Computed values

At the r²SCAN shifted to the HSE06 gap level, LaIrF6 (P-31c) shows a refractive index at 589 nm (E ⊥ c) of 1.61 and a RI at 589 nm (along c) of 1.63.
According to DFT (r2SCAN), Ca3Ni6Sb5 (Pmmn, no. 59) has a Ca-3d N(EF) per eV per Ca atom of 0.32, a Ni-3d N(EF) per eV per Ni atom of 0.72, a Sb-5s N(EF) per eV per Sb atom of 0.026 and a Sb-5p N(EF) per eV per Sb atom of 0.45.
At the hybrid DFT (HSE06) level, LaAu6In (Pmm2, no. 25) shows a theoretical band gap Eg of 0.00 eV.
At the r²SCAN+U level, SrCdCoF6 (P-31c, no. 163) shows a net spin moment of 0.33 μ_B/atom.
At the r²SCAN+rVV10 level, SrCaSn2Cl8 (P-1, no. 2) shows a distance between the nearest tin and chlorine atoms of 2.62 Å, a distance between the nearest calcium and chlorine atoms of 2.74 Å and a distance between the nearest strontium and chlorine atoms of 2.87 Å.
At the DFT (r2SCAN) level, ScTa3Ru4 (Pmmm, no. 47) shows a D(EF) of 0.77 per eV per atom.
At the DFT (r2SCAN) level, Zr2Nb (P4/nmm, no. 129) shows a Zr 4d electron count per atom (filled states) of 3.1, an EF-referenced center of mass of the occupied Zr 4d partial DOS of -1.36 eV, a Nb 4d electron count per atom (filled states) of 4.3 and an EF-referenced center of mass of the occupied Nb 4d partial DOS of -1.66 eV.
According to r²SCAN+U, CoRuO4 (P2_1/c, no. 14) has a net spin moment of 0.00 μ_B/atom.
According to DFT (r2SCAN), ZrPd4Pt3 (Immm, no. 71) has an unscreened intraband plasma energy of 4.04 eV, a minimum unscreened plasma energy over polarizations of 3.33 eV, an energy of the lowest plasmon mode of 22.42 eV, a −Re(ε)/Im(ε) at a wavelength of 633 nm of 0.27, a solar-weighted absorptance of an optically thick sample of 35 % and a visible light transmission (VLT) through a 10 nm film of 16 %.
According to DFT (r2SCAN), LaAu4As (F-43m, no. 216) has an E_f of -0.47 eV atom⁻¹.
At the DFT (r2SCAN) level, Sc5In2Te2 (Cmce, no. 64) shows a local magnetic moment on In of -0.03 μ_B.
At the DFT (r2SCAN) level, LaMgAgSn2 (I-4m2, no. 119) shows a La-5d N(EF) per eV per La atom of 1.35, a La-4f N(EF) per eV per La atom of 0.22, an Ag-4d N(EF) per eV per Ag atom of 0.091, a Sn-5s N(EF) per eV per Sn atom of 0.12 and a Sn-5p N(EF) per eV per Sn atom of 0.44.
According to DFT (r2SCAN), Ti3Pt5 (Ibam, no. 72) has a D(EF) of 0.57 per eV per atom.
According to r²SCAN+rVV10, KInNbCl6 (P-31c, no. 163) has a valence-band hole effective mass within the ab plane of 1.9 m₀.
At the DFT (r2SCAN) level, Pd6SnTe (P4/mmm, no. 123) shows a Re(ε) at 633 nm of -6.5 and an imaginary part of the dielectric constant at a wavelength of 633 nm of 30.
At the DFT (r2SCAN) level, Hf3C2 (R-3m, no. 166) shows a Hf 5d electron count per atom (filled states) of 2.8, a C 2p electron count per atom (filled states) of 3.3 and an EF-referenced center of mass of the occupied C 2p partial DOS of -3.26 eV.